[an independent-particle absorption spectrum (r²SCAN+D4, shifted to HSE06's gap)] monoclinic C14H12O3N4 (P2_1, monoclinic), gap: HSE06, wavelength: 589, thickness: 500: computed blueshift of the optical absorption onset from the electronic band gap = 0.13 eV, refractive index at 589 nm = 2.11, 589 nm birefringence = 0.844
[r²SCAN+U] O'3-NaNiO2 (C2/m, monoclinic), gap: own, wavelength: 589, thickness: 500: computed blueshift of the optical absorption onset from the electronic band gap = 0.33 eV, computed EP at the smallest direct gap = 0.09 eV, refractive index at 589 nm = 3.18, 589 nm birefringence = 1.906
[an independent-particle absorption spectrum (r²SCAN, shifted to HSE06's gap)] MgAl10O16 (R3m), gap: HSE06, wavelength: 193, thickness: 500: computed blueshift of the optical absorption onset from the electronic band gap = 0.41 eV, refractive index at 193 nm = 1.84, 193 nm birefringence = 0.005; vs experiment: MgAl10O16 (spinel, Fd-3m): refractive index 1.729 (at 589 nm, synthetic, MgO.5Al2O3)
[an independent-particle absorption spectrum (r²SCAN, shifted to HSE06's gap)] wolframite-type ScTaO4, gap: HSE06, wavelength: 265, thickness: 500: computed blueshift of the optical absorption onset from the electronic band gap = 0.06 eV, refractive index at 265 nm = 2.38, 265 nm birefringence = 0.135